Calculated properties

Crystal; Case; Functional; Remark; Result
single GaSe-type InS layer on a single SnSe₂ layer in antiparallel orientation and AbC BaaB registry; sites lettered from the bottom, anions in capitals, strained to a common lattice; rev-vdW-DF2; not checked against measurements; "electrostatic potential step (vacuum above minus below) -34.8 mV; interlayer shear mode of rigid layers 14.7 cm-1; interlayer breathing mode of rigid layers 25.5 cm-1"
SnSSe on ZrSe₂ with the S plane at the interface (S-Sn-Se upward), midway between AbC AcB and AbC BaC stacking; sites lettered from the bottom, anions in capitals, strained to a common lattice; optB86b-vdW; "not checked against measurements; rough, as the gap is nearly or fully closed"; electrostatic potential step (vacuum above minus below) 285.6 mV
HfSe₂-supported SnSSe layer (S-Sn-Se bottom to top) in AbC AbC registry; sites lettered from the bottom, anions in capitals, strained to a common lattice; optB86b-vdW; not checked against measurements; "electrostatic potential step (vacuum above minus below) 196.1 mV; interlayer shear mode of rigid layers 17.5 cm-1; interlayer breathing mode of rigid layers 29.2 cm-1"
bilayer of GaSe-type Ga2SeTe (Se-Ga-Ga-Te from the bottom) on ZrSe2 midway between AbC AccA and AbC BaaB stacking; sites lettered from the bottom, anions in capitals, strained to a common lattice; HSE06-D3(BJ) on r²SCAN+rVV10 geometries; not checked against measurements; electrostatic potential step (vacuum above minus below) 337.9 mV
a 6-layer stack of BN in Ab Bc Ca Ab Ca Ab stacking; sites lettered from the bottom, anions in capitals; HSE06-D3(BJ) on r²SCAN+rVV10 geometries; not checked against measurements; "electrostatic potential step (vacuum above minus below) 345.6 mV; out-of-plane 2D polarization (positive upward) 3.06 pC/m"
bilayer of GaSe-type In2SeTe (Se-In-In-Te from the bottom) in AbbA BaaB stacking; sites lettered from the bottom, anions in capitals; rev-vdW-DF2; not checked against measurements; "electrostatic potential step (vacuum above minus below) 511.7 mV; interlayer shear mode of rigid layers 11.0 cm-1; interlayer breathing mode of rigid layers 22.2 cm-1"
a bilayer of GaSe-type GaInTe2 (Te-Ga-In-Te from the bottom) in AbbA AbbA stacking; sites lettered from the bottom, anions in capitals; optB86b-vdW; not checked against measurements; electrostatic potential step (vacuum above minus below) -150.1 mV
ZrSSe (Se-Zr-S upward) on HfSe₂, AbC BaC stacked heterobilayer; sites lettered from the bottom, anions in capitals, strained to a common lattice; optB86b-vdW; not checked against measurements; "electrostatic potential step (vacuum above minus below) -87.9 mV; interlayer shear mode of rigid layers 13.8 cm-1; interlayer breathing mode of rigid layers 31.2 cm-1"
vertically stacked bilayer of HfSSe over SnS₂ (HfSSe ordered Se-Hf-S from below) at the midway point between AbC AbC and AbC BcA stacking; sites lettered from the bottom, anions in capitals, strained to a common lattice; HSE06-D3(BJ) on r²SCAN+rVV10 geometries; not checked against measurements; electrostatic potential step (vacuum above minus below) 47.1 mV
a bilayer of ZrSSe (Se-Zr-S from the bottom) on PtSe2 in AbC BaC stacking; sites lettered from the bottom, anions in capitals, strained to a common lattice; optB86b-vdW; not checked against measurements; "electrostatic potential step (vacuum above minus below) -12.0 mV; interlayer shear mode of rigid layers 17.1 cm-1; interlayer breathing mode of rigid layers 32.1 cm-1"
6-layer MoS₂ with stacking order AbA-CaC-AbA-BcB-CaC-AbA; sites lettered from the bottom, anions in capitals; HSE06-D3(BJ) on r²SCAN+rVV10 geometries; not checked against measurements; "electrostatic potential step (vacuum above minus below) -154.8 mV; out-of-plane 2D polarization (positive upward) -1.371 pC/m"
parallel heterobilayer of MgBr₂ on HfSe₂ with AbC BcA stacking; sites lettered from the bottom, anions in capitals, strained to a common lattice; rev-vdW-DF2; not checked against measurements; "electrostatic potential step (vacuum above minus below) 79.2 mV; interlayer shear mode of rigid layers 11.6 cm-1; interlayer breathing mode of rigid layers 29.1 cm-1"
bilayer of GaSe-type Ga2SSe (S-Ga-Ga-Se from the bottom) on HfS2 in AbC CaaC stacking; sites lettered from the bottom, anions in capitals, strained to a common lattice; optB86b-vdW; not checked against measurements; electrostatic potential step (vacuum above minus below) 357.3 mV
bilayer of GaSe-type GaInS2 (S-Ga-In-S from the bottom) on PtSe2 midway between AbC AccA and AbC BaaB stacking; sites lettered from the bottom, anions in capitals, strained to a common lattice; HSE06-D3(BJ) on r²SCAN+rVV10 geometries; not checked against measurements; electrostatic potential step (vacuum above minus below) -357.5 mV
PtSSe (Se-Pt-S upward) on PtS₂, AbC CaB stacked heterobilayer; sites lettered from the bottom, anions in capitals, strained to a common lattice; HSE06-D3(BJ) on r²SCAN+rVV10 geometries; not checked against measurements; electrostatic potential step (vacuum above minus below) -748.2 mV
a parallel bilayer of CdI2-type ZnBr2 on GaSe midway between AbbA BcA and AbbA CaB stacking; sites lettered from the bottom, anions in capitals, strained to a common lattice; rev-vdW-DF2; not checked against measurements; electrostatic potential step (vacuum above minus below) 66.4 mV